DFT results

reaction Al(EtCp)(CH3)2* → Al(EtCp)(CH3)* + CH3* on Al/Ru-terminated RuAl(110) / RPBE//rev-vdW-DF2 (remark: this method puts whole depositions too far uphill; an adsorbate's ring lies on the surface, and has nearly left its metal) / ΔE of reaction with adsorbates at infinite separation -0.24 eV
the reaction Hf(CH3O)(MeCp)2(CH2)* → Hf(CH3O)(MeCp)2* + CH2* on Si-terminated HfSi(210) (axes b < c < a) / rev-vdW-DF2 (remark: this method puts whole depositions too far uphill) / ΔE of reaction with adsorbates at infinite separation -0.08 eV
H-covered Ge(110), reaction GeH3(g) + H* → GeH4(g) (abstraction by a radical) at a surface Ge atom, 1.36 nm² cell / HSE06-D3(BJ)//r2SCAN+rVV10 (remark: not checked against measurements) / reaction energy from separated reactants to separated products -0.58 eV / reaction energy ΔE, separated reactants → adsorbed products (before desorption) -0.83 eV / energy of desorption of the gaseous product 0.25 eV
reaction Hf(CH3O)(MeCp)2(CH3)* + H* → Hf(MeCp)2(CH3)* + CH3OH* on Hf/N-terminated HfN(100) / rev-vdW-DF2 (remark: this method puts whole depositions too far uphill) / ΔE of reaction with adsorbates at infinite separation 1.60 eV
dissociation of adsorbed CH₃CCHCCH₂ into CH₃CCHCCH* and H* on Al-terminated Ni₂Al₃(101̄1) / rev-vdW-DF2 (remark: not checked against measurements) / ΔE of reaction with adsorbates at infinite separation -0.05 eV
CH₃CH₂I* dissociation to CH₃CHI* + H* on CO/Ir(111) with 7.8 CO species/nm², simulation cell of 1.03 nm² in the surface plane / optB88-vdW//rev-vdW-DF2 (remark: not checked against measurements; the layer rearranges into a higher form than its reference, and a lower one may exist; an adsorbed state may be short-lived) / ΔE of reaction with adsorbates at infinite separation 0.57 eV
reaction Ti(N(CH3)2)3(Cp)* → Ti(CH3NCH2)(N(CH3)2)2(Cp)* + H* on Si-terminated C49-TiSi2(021) (axes a < c < b) / rev-vdW-DF2 (remark: this method puts whole depositions too far uphill) / ΔE of reaction with adsorbates at infinite separation -0.31 eV
POF₃* → PF₃* + O* on Rh(100) / rev-vdW-DF2 (remark: not checked against measurements) / ΔE of reaction with adsorbates at infinite separation -0.44 eV
hydrogen-terminated Ge(001)-2×1 surface, reaction SiH3(g) + H* → SiH4(g) (abstraction by a radical) at a surface Sn atom next to Ge, 2.56 nm² slab cell / HSE06-D3(BJ)//r2SCAN+rVV10 with a ωB97M-V cluster correction (remark: not checked against measurements) / reaction energy from separated reactants to separated products -1.26 eV / reaction energy ΔE, separated reactants → adsorbed products (before desorption) -1.55 eV / energy of desorption of the gaseous product 0.29 eV
splitting of Ni(PF₃)₂* into Ni(PF₃)* and PF₃* on the (010) face of NiSi terminated by nickel and silicon (b the shortest axis, c the longest) / RPBE//rev-vdW-DF2 (remark: this method puts whole depositions too far uphill) / ΔE of reaction with adsorbates at infinite separation -0.69 eV
CH₃CHO* → CH₃CO* + H* on Al/Cu-terminated η2-CuAl(001) (axes b < c < a) / optB88-vdW//rev-vdW-DF2 (remark: not checked against measurements) / ΔE of reaction with adsorbates at infinite separation 0.44 eV
AlH* → Al* + H* on Pt(111) / r2SCAN+rVV10//rev-vdW-DF2 (remark: this method puts whole depositions too far uphill) / ΔE of reaction with adsorbates at infinite separation -0.07 eV